| Crystal | Symmetry | Case | Theory | Remark | Result |
|---|---|---|---|---|---|
| Al₃GaO₆ | Cm, no. 8 | neutral V_Al defect (site 1 of 3), 30-atom supercell | DFT-PBE | - | net spin magnetization integrated over the cell 3 Bohr magnetons; largest on-site spin moment 0.477 Bohr magnetons |
| CsK₃I₂Br₂ | I4/mmm, no. 139 | - | DFT-PBE | - | Hill-averaged shear modulus G_H 5.49 GPa; E_Hill 14.06 GPa; C11 23.31 GPa; C12 3.49 GPa; C13 4.01 GPa; C33 27.04 GPa |
| In₂GaSb₂As | Imm2, no. 44 | (100) facet, film 8.8 angstroms in thickness | PET-OMAD-S (machine-learned potential) | - | E_surf 0.42 J m-2 |
| LiAg₃O₂ | Ibam, no. 72 | neutral Li_Ag defect (8-fold site), 24-atom cell, chemical potentials of the pure elements | PET-OMat-S (machine-learned potential) | - | ΔE_f -2.15 eV |
| InGa₃S₄ | P3m1, no. 156 | Cd_In defect, substituted fraction x = 1/4 | optB88-vdW | doubtful: it includes the strain energy of another functional's geometry | substitution energy 0.97 eV |
| SnPt₂S₃Se₃ | P3m1, no. 156 | - | r2SCAN+D3(BJ) | - | a 3.664 Å; lattice parameter c 16.46 Å |
| TaNbC₂ | P6̄m2, no. 187 | (112̄0) facet, film 7.4 angstroms in thickness | revPBE | doubtful: it includes the strain energy of another functional's geometry | E_surf 2.10 J m-2 |
| Cu₂InAlO₄ | R3̄m, no. 166 | (112̄0) facet, film 6.1 angstroms in thickness | DFT (r2SCAN) | - | theoretical E_g 0.56 eV |
| NbMo₂Al | Ama2, no. 40 | Ti_Nb defect, 25% Ti doping | DFT-PBEsol | - | a 4.992 Å; lattice constant b 7.025 Å; lattice parameter c 7.052 Å; average distance from the dopant site to its 14 nearest neighbors 2.891 Å; ΔV/V (per-atom volumes) -0.776 % |
| lanthanum yttrium oxide | P3m1, no. 156 | (112̄0) facet, film 5.7 angstroms in thickness | WC | - | theoretical E_g 3.05 eV |
| GaAl₂P₃ | C222, no. 21 | Sn_Al defect (site 1 of 3), substituted fraction x = 1/8 | DFT-PBEsol | - | substitution energy 1.95 eV |
| CdHgSSe | Pmm2 | neutral Se vacancy, 32-atom cell, from the pure elements | WC | doubtful: it includes the strain energy of another functional's geometry | ΔE_f 2.04 eV |
| Fe₆Co₄NiPt | C2/m, no. 12 | - | PET-OMat-S (machine-learned potential) | - | volume 12.0 Å³/atom |
| BaMg₂ | - | (101̄0) slab, ~11 Å thick | DFT-PBEsol | - | workfunction 2.46 eV |
| Au₃Cu | Cmmm, no. 65 | - | DFT-PBE | - | electronic density of states near the Fermi level (within about 0.4 eV) 0.284 states/eV per atom |
| alpha-germanium telluride | - | neutral Te_Ge defect, biaxially strained by +1.6% in the (0001) plane, cell of 32 atoms | DFT-PBEsol | doubtful | net spin magnetization integrated over the cell 0.205 Bohr magnetons; largest on-site spin moment 0.033 Bohr magnetons |